## O vacancy–F complex near the amorphous Al2O3/bixbyite In2O3(001) interface, in the amorphous Al2O3, 0.1 Å away from interface 1
HSE06 results
remark: one site in one model; shallow levels aren't counted
thermodynamically stable charge state for all Fermi levels in the gap of bixbyite In2O3: 1 e